{"formula": "(100) monoclinic Li₄CuGa₂SbS₈ surface", "sg": "Pc", "xc": "r2SCAN+rVV10", "surface energy per unit area [J/m2]": 0.53}
{"formula": "orthorhombic Ca₂MgTeSe₂", "sg": "Immm", "xc": "r2SCAN+rVV10", "modulus of rigidity [GPa]": 33, "elastic modulus [GPa]": 82}
{"formula": "Sc2Se", "sg": "Pnma", "xc": "r2SCAN", "E_form [eV/atom]": -1.14}
{"formula": "monoclinic Ca₁₅MgBi₈I₈", "sg": "Pc", "case": "neutral I-site vacancy, I-rich regime", "xc": "r2SCAN+rVV10", "energy of formation [eV]": 3.72}